low-density a-InGaZnO4 (ρ = 4.75 g/cm³), In atom (neighbours O at 2.02, 2.03, 2.09 and 2.11 Å; nearest metal Zn at 2.97 Å; 2.18 Å from the defect) at an O vacancy (charge +2; the missing O was bonded to 2 In and 1 Zn; nearest metals In at 2.2 Å, Zn at 2.3 Å, In at 2.4 Å, Ga at 3.2 Å and In at 3.5 Å)
functional: HSE06 on r2SCAN geometries
remark: such values missed their lab check, which had only other elements; a learned potential made the glass; includes a lasting rearrangement of the glass
C_Q (e²qQ/h) of ¹¹⁵In: 343 MHz
quadrupolar asymmetry parameter ηQ: 0.55

aqueous [Hf(OH)6]²⁻, octahedral, singlet
functional: ωB97M-V/SMD//B3LYP-D4 with no outer waters
Hf IAO atomic charge: 1.63 e
average IAO charge per hydroxide ligand: -0.60 e
IAO partial charge of the most positively charged hydrogen atom: 0.374 e

breakdown of CH3C(CH2)NC(CH2)N already adsorbed on Ni/Si-terminated NiSi(111) into CH3CCH2* and CH2C(N)N*
functional: optB88-vdW//rev-vdW-DF2
remark: the same calculation in rev-vdW-DF2 missed its lab check
activation barrier relative to the adsorbed reactant: 1.29 eV

amorphous oxide of Ga and Zn in the atomic ratio 5:1, Ga atom (with a share of the trapped electrons; neighbours O at 1.90, 1.92 and 1.93 Å; nearest metal Ga at 2.45 Å; 1.87 Å from the defect) at an O vacancy (charge 0; the missing O was bonded to 3 Ga; nearest metals Ga at 1.5 Å, Ga at 1.9 Å, Ga at 2.5 Å, Ga at 3.1 Å and Ga at 3.5 Å)
functional: DFT-r2SCAN
remark: a learned potential made the glass
Δns in the atomic sphere relative to the same atom without the defect: 0.12

bare Ru(0001) surface, N atom (bonded to 2 C, and to Ru of the surface) of intact adsorbed imidazole, areal coverage of 0.99 per square nanometer
functional: r2SCAN ΔSCF on r2SCAN+rVV10 geometries
remark: its lab check passed, but had no case like this
nitrogen 1s electron binding energy below the Fermi level after calibration against a single experimental peak: 398.11 eV

indium at the Σ17 (410)[001] symmetric tilt boundary in face-centered cubic copper, Γ = 1/0.79 atoms/nm²
functional: RPBE
remark: only its sign in r2SCAN was checked against measurements
change in ideal work of separation per segregant atom, Rice-Wang thermodynamic model, segregant remaining at its as-fractured site (negative if embrittling): -0.04 eV

HCl-covered rutile TiO2(110) (1.7 HCl/nm², initially bare), reaction HCl(g) → HCl(surface, split or whole), surface unit cell of 1.15 nm²
functional: HSE06//r2SCAN+rVV10
remark: not checked against measurements; sensitive to the slab's thickness
mean reaction energy between zero coverage and this coverage: -1.18 eV
interval-averaged reaction energy (coverage from 0.9/nm² to the current coverage): -1.13 eV

c-Si, hydrogen interstitial next to substitutional platinum, charge 0, spin 1/2, about Cs symmetry, nucleus: Si with 3 Si at 2.33 to 2.38 Å, 1 H at 2.35 Å and 1 Pt at 2.37 Å, 2.37 Å from the atom with the most spin, mean of 2 alike
functional: r2SCAN on HSE06 geometries
spin density integrated over the atom's Voronoi cell: 0.151 electrons

interstitial H near the interface of SiO2 on the polar faces of GaN, 2.2 Å into the GaN from interface 2, the N face, (000-1), of GaN against SiO2, bonded to 1 N at charge +1, bonded to 3 Ga at charge -1
functional: DFT-r2SCAN
remark: one site in one model; the same calculation in HSE06 missed its lab check
effective electron correlation energy, U_eff, of the defect in charge state 0: -2.53 eV

Pt3Al intermetallic (space group Pm-3m), structure optimized with r2SCAN
functional: r2SCAN+SOC + Boltzmann transport with a constant mean free path
remark: not checked against measurements; the lattice has imaginary phonons at 295 K in one or more functionals
transverse orbital magnetoresistance Δρ/ρ at Bλ = 100 T nm (averaged over three axes): 0.62 %
transverse orbital magnetoresistance Δρ/ρ at Bλ = 1000 T nm (averaged over three axes): 29 %
longitudinal orbital MR (three-axis average, field × mean free path = 100 T nm): 0.40 %
longitudinal orbital MR (three-axis average, field × mean free path = 1000 T nm): 18 %

Hf0.5Zr0.5O2:(Ga,Ta) in the polar Pca2₁ phase, on 3.12% and 3.12% of cation sites respectively, zero external stress, single Hf15Zr15GaTaO64 SQS cell, concerted ferroelectric switching via tetragonal geometry
functional: DFT (LDA)
remark: not checked against measurements
transition-state energy for polarization switching, relative to the initial polar state: 42.7 meV per formula unit
energy of the switched state relative to the initial state, with the dopant sites unchanged: 0.5 meV per formula unit
Psp (half the switching charge along c): 55.1 μC/cm2

rhodium silicide (RhSi) (space group Pnma), (201) face, outer planes as cut: RhSi/RhSi/Rh/Si at depths of 0.0/1.0/1.3/1.6 Å, axes: 5.6 × 3.1 × 6.4 Å
functional: optB88-vdW//rev-vdW-DF2
remark: not checked against measurements
work function Φ: 4.90 eV

gas-phase dissociation Co(OMe)2 → Co(OMe) + OCH3
functional: B2GP-PLYP-D3(BJ)//ωB97X-D3(BJ)
remark: not checked against measurements; a ground state's spin is unsure
dissociation energy at 0 K: 4.07 eV

monoclinic ZrO2 (P21/c) alloyed with Al and Ta at 12.5% and 12.5% of the metal sites, respectively, zero stress, one Zr24Al4Ta4O64 special quasirandom structure (SQS)
functional: DFT (LDA)
εr^S (static, mean): 19.9
smallest principal component of the clamped static dielectric tensor: 16.5
intermediate principal value of the clamped static dielectric tensor: 20.8
largest principal static relative permittivity ε^S: 22.3

bare Co(0001), reaction CoCp2 → C10H9Co* + H* (by C-H scission; CoCp2 = bis(cyclopentadienyl)cobalt) at a full inhibitor layer of acetylacetone (enol) (bound by Hacac → C5H7O2* + ½ H2; 2.7 per nm²), less one molecule per cell,, 1.47 nm² cell
functional: r2SCAN+rVV10
remark: its electronic state is in doubt
TS bond length of the reacting C–H pair: 1.59 Å
TS bond length of the reacting H–Co pair: 1.51 Å
TS bond length of the reacting C–Co pair: 1.90 Å

gas-phase reaction BMe2I → BMeI + Me
functional: ωB97M-V//PBE0-D3(BJ)
remark: not checked against measurements
bond dissociation enthalpy at 298 K: 443.4 kJ mol⁻¹
Gibbs free energy change of the reaction at 298 K and 1 bar: 394 kJ mol⁻¹
Gibbs free energy change of the reaction at 500 K and 1 bar: 360 kJ mol⁻¹
Gibbs free energy change of the reaction at 700 K and 1 bar: 326 kJ mol⁻¹